{"formula": "step CH3CH(CH3)OH* → CH3CH(CH2)OH* + H* on hfac-precovered Ir(111) (1.9 hfac/nm²)", "case": "1.61 nm² cell, hfac: hexafluoroacetylacetonate", "xc": "rev-vdW-DF2", "remark": "this method missed its lab check on clean surfaces' barriers", "ETS − EIS, with the adsorbed reactant as initial state [eV]": 0.64}
{"formula": "Cl-doped CdTe (F-43m, 9.0×10²⁰ cm⁻³, 6.25% of Te sites substituted)", "case": "periodic array of neutral dopants, at the undoped r2SCAN+rVV10 lattice, no spin-orbit coupling", "xc": "HSE06 on r2SCAN geometries", "remark": "not checked against measurements", "n/ND": 1, "theoretical band gap of the pristine host [eV]": 1.541}